Computed values

clean (001) surface of C54-phase TiSi2 compared with an amorphous SiO2 surface bearing 4.1 OH/nm², initial uptake of tricarbonyl(trimethylenemethane)ruthenium after the inhibitor butanal (100 Pa; a full layer wherever it stays), precursor at 10 Pa | transition-state theory on optB88-vdW//r2SCAN+rVV10 (no better than guessing on published processes) (remark: r2SCAN+rVV10 missed its lab check on sticking probabilities; first steps on ideal surfaces, not a film's selectivity; one patch of a glass that a learned potential made; the reference surface relaxed to a lower form; the slab has a lower form; this approach missed its lab check on selectivity; uptake on TiSi2(001) is rough) | log10 of the uptake rate on TiSi2(001) over that on SiO2 (150 °C): -21.8